amorphous HfO$_{2}$ bearing 6.7 fluorine atoms per square nanometer, N atom (bonded to 2 H and N, and to Hf of the surface; one of 2 alike) of intact adsorbed N2H4, at a coverage of 0.84/nm² | r2SCAN on r2SCAN+rVV10 geometries (remark: one small patch, and a learned potential made the glass; the surface is metastable, as it has a lower form; a bond of the surface opens) | Bader charge of N (ground state): -0.84 e | Bader charge of N (with the core hole, counting its charge): -0.96 e | adsorbate's gain of Bader electrons with the core hole (which overstates the charge transfer): 0.20
amorphous Ga-Zn oxide (Ga:Zn = 1:1), O atom (bonded to 1 Ga and 3 Zn; 3.62 Å from the defect) at interstitial H (charge -1; as a hydroxyl; nearest metals Ga at 2.5 Å, Zn at 2.6 Å, Zn at 2.8 Å, Zn at 2.8 Å and Ga at 3.1 Å) | r2SCAN (remark: not checked against measurements; a learned potential made the glass; metals trap two of the electrons; includes a lasting rearrangement of the glass; without the cell's charged background, about 0.2 eV higher per unit of positive charge; with the core hole its sign may differ) | initial-state O 1s binding-energy shift (relative to its element's mean in the defect-free film): 0.49 eV | initial-state O 1s binding-energy shift (relative to the same atom without the defect): 0.11 eV